* RbLi(NO3)2 (R-3): GW (G0W0 from r²SCAN) theoretical VBM–CBM gap 7.0 eV
* CrScMnLi₂O₅ (Cc, #9): hybrid DFT (HSE06) theoretical VBM–CBM gap 3.6 eV